Computed values

compound  case  functional  remark  result
BaO-terminated cubic perovskite-type barium zirconate (001) covered by strontium(001)  -  r2SCAN+rVV10  this method failed a lab check: a work of adhesion's change between two substrates  work of separation 0.85 J/m²; work of adhesion (at most twice the metal's surface energy) 0.84 J/m²; contact angle 0 degrees
monolayer MoSSe (S side down) on Cu(111)  -  r2SCAN+rVV10 with HSE06 band edges  this method failed a lab check: a barrier's change between two contacts, against spectra  electron barrier 0.358 eV; hole barrier 1.589 eV
cubic magnesium germanide (111) on a trigonal InSiTe3(0001) substrate  -  r2SCAN+rVV10 with HSE06 band edges  -  valence offset (film less substrate) 0.63 eV; conduction offset (film less substrate) 0.18 eV
junction between strontium hafnate and LaLu0.75Y0.25O3, strained to BaSn0.75Ge0.25O3 (001)  -  a dielectric-dependent hybrid + spin-orbit coupling  -  hole barrier from the first layer into the second -0.836 eV; computed first layer's gap 6.430 eV; computed second layer's gap 6.582 eV
hexagonal lanthanum(0001)/hexagonal BaAgP(10-10) stack  -  r2SCAN+rVV10  -  shortest distance across 2.97 Å; interface dipole -0.02 eV
junction between Al0.5625Ga0.4375As and In0.25Ga0.75As, strained to GaAs (001)  -  HSE06 + spin-orbit coupling  -  electron barrier from the first layer into the second -0.579 eV; hole barrier from the first layer into the second -0.427 eV; computed first layer's gap 1.956 eV; computed second layer's gap 0.950 eV
interface between ZrCr2 and O-terminated diamond(111)  -  r2SCAN with HSE06 band edges  this method failed its lab check  electron barrier 3.87 eV; hole barrier 1.43 eV
amorphous Al0.9Mg0.1O1.45 on 4H-SiC  -  r2SCAN with hybrid band edges  a learned potential made the glass; this method failed a lab check: barrier for electrons  electron barrier 0.76 eV
Pbca ZnSb(100) on P4mm PbTiO3(100)  -  r2SCAN+rVV10  -  work of separation 0.37 J/m²; shortest distance across 2.99 Å; interface dipole -0.58 eV
tetragonal InGaAs2(100) [zincblende (110)] on a triclinic Te3SeO8(001) substrate  -  r2SCAN+rVV10 with HSE06 band edges  -  valence offset (film less substrate) 2.72 eV; conduction offset (film less substrate) -0.63 eV
YAu on GaAs(110)  -  r2SCAN meta-GGA  -  interface energy -0.32 J/m²
Si(001)/Ti5Si3(10-11) heterointerface with N atoms occupying Si sites  1.69×10¹⁴ per cm²  HSE06 hybrid DFT  another sort of site lies lower; an idealized interface; the same calculation in r2SCAN failed its lab check  electron barrier 0.20 eV; hole barrier 0.95 eV